formula, symmetry, case, method, remark, result, experimental value
SnGeTeSe, P1, -, PET-OMat-S (machine-learned potential), -, bulk modulus 29 GPa, -
tetragonal CsHF2, I4/mcm, "neutral Cs vacancy, 32-atom cell", PBEsol+D3, -, net spin magnetic moment per cell 0.913 μB; highest spin moment of any atom 0.051 μB, -
ZrCuInBi, P4/nmm, "(100) surface, 4.2 Å film", DFT (PBE), -, work function φ 4.38 eV, -
Pd2Si, P-62m, -, PET-OMat-S (machine-learned potential), -, formation energy from the elements -0.69 eV/atom, formation enthalpy -240 kJ/mol (298 K)
Li2Si, R-3m, "neutral Li vacancy (13-fold site), 24-atom cell, Si-rich", r²SCAN+D3(BJ), doubtful: it includes the strain energy of another functional's geometry, energy of formation 0.98 eV, -
NaO3Cl, P-1, "Se on the Cl site, 1 in 6", DFT (PBEsol), -, unit cell dimension a 4.101 Å; lattice constant b 5.459 Å; unit-cell edge length c 6.563 Å; average distance from the impurity site to the 3 nearest atoms 1.681 Å; change in cell volume per atom 1.662 %, -
AuLiGa, F-43m, "(110) surface, 10.6 Å film", RPBE+D3, doubtful: it includes the strain energy of another functional's geometry, specific surface energy 0.95 J/m^2, -
YScO3, R3c, "(11-20) surface, 8.3 Å film", DFT (PBEsol), -, ionisation energy 5.94 eV, -